{"formula": "tin monoxide (SnO)", "sg": "P6₃mc", "xc": "r²SCAN+rVV10", "remark": "without LO-TO splitting", "highest zone-center phonon frequency [cm⁻¹]": 554}
{"formula": "Na₂SrSnTe₄", "sg": "I4̄2m", "xc": "DFT (PBEsol)", "remark": "without LO-TO splitting", "highest zone-center phonon frequency [cm⁻¹]": 181}
{"formula": "titanium nitride (TiN)", "sg": "P6̄m2", "case": "on the lattice of MoN", "xc": "HSE06 hybrid DFT", "remark": "without LO-TO splitting", "highest zone-center phonon frequency [cm⁻¹]": 469}
{"formula": "ZrPbPtS₆", "sg": "P3m1", "xc": "r²SCAN+rVV10", "remark": "without LO-TO splitting", "highest zone-center phonon frequency [cm⁻¹]": 344}
{"formula": "Sr3Al2As4", "sg": "C2/c", "case": "at 1.5 GPa", "xc": "r2SCAN meta-GGA", "remark": "without LO-TO splitting", "highest zone-center phonon frequency [cm⁻¹]": 357}
{"formula": "LiNbOsGe", "sg": "F4̄3m", "xc": "r2SCAN meta-GGA", "remark": "without LO-TO splitting", "highest zone-center phonon frequency [cm⁻¹]": 422}
{"formula": "Al₃N₂P", "sg": "I4̄m2", "case": "on the lattice of Ga3N2P", "xc": "PET-OMAD-S (machine-learned potential)", "remark": "without LO-TO splitting", "highest zone-center phonon frequency [cm⁻¹]": 605}
{"formula": "ordered Hg₀.₂Zn₀.₈S₀.₈Te₀.₂", "sg": "R3m", "xc": "PET-MAD-S 1.6+D3(BJ) (machine-learned potential)", "remark": "without LO-TO splitting", "highest zone-center phonon frequency [cm⁻¹]": 341}